Compound	Symmetry	Functional	Lattice thermal conductivity along a at 300 K by the Boltzmann equation in r2SCAN [W/(m K)]	Lattice thermal conductivity along b at 300 K by the Boltzmann equation in r2SCAN [W/(m K)]	Lattice thermal conductivity along c at 300 K by the Boltzmann equation in r2SCAN [W/(m K)]	Free path beyond which half of the heat is carried at 300 K by the Boltzmann equation in r2SCAN [nm]	Mean lattice thermal conductivity with one isotope of each element at 300 K by the Boltzmann equation in r2SCAN [W/(m K)]	Share of the heat-carrying phonons' scattering that is by four-phonon collisions at 300 K by the Boltzmann equation in r2SCAN [%]
Mg2HgZnSe4	I-42m	r2SCAN	2.64	2.64	2.20	50.2	2.55	25.0
cotunnite-type SrH2	Pnma	r2SCAN	8.36	9.52	8.35	25.2	8.87	8.0